{"compound": "Hg3SeS2", "space_group": "Cc", "system": "temperature: 300", "method": "HSE06 hybrid DFT", "fractional four-phonon scattering rate Γ4/Γ_tot of heat-carrying phonons at 300 K from the HSE06 Boltzmann transport equation (BTE) [%]": 45.3, "phonon MFP at 50% of cumulative κL at 300 K from the HSE06 Boltzmann transport equation [nm]": 8.2}
{"compound": "CsCl-type GdAl", "space_group": "Pm-3m", "method": "r2SCAN meta-GGA", "enthalpy of formation [eV/atom]": -0.40}
{"compound": "CaGe2", "space_group": "P-3m1", "method": "r2SCAN meta-GGA", "shear modulus G [GPa]": 34, "Young modulus [GPa]": 85}
{"compound": "Ca3CdO4", "space_group": "Cmmm", "method": "strained cells' levels (r2SCAN, without spin-orbit coupling)", "electron deformation potential [eV]": 4.4}
{"compound": "Cu6ZnFe2Ge3S12", "space_group": "I-4", "method": "r2SCAN meta-GGA", "atomic volume [Å³ per atom]": 18.4}
{"compound": "TiVSnC", "space_group": "P-3m1", "method": "Eliashberg theory (on r2SCAN's linear response, with PBEsol's spin-orbit correction)", "electron–phonon coupling constant times mean square phonon energy (r2SCAN, including any spin–orbit correction) [meV²]": 482, "electron-phonon-coupling-weighted log-average phonon energy [meV]": 28.0}
{"compound": "VWB2", "space_group": "Amm2", "method": "r2SCAN meta-GGA", "D_calc [g/cm^3]": 11.02, "formation energy ΔEcp relative to the most competing phases [meV/atom]": -14, "energy of cohesion [eV/atom]": 6.95, "total density of states (TDOS) at EF [per eV per atom]": 0.42}
{"compound": "zinc-blende ZnO", "method": "strained cells' stresses (r2SCAN)", "longitudinal elastic constant supplied to AMSET [GPa]": 205}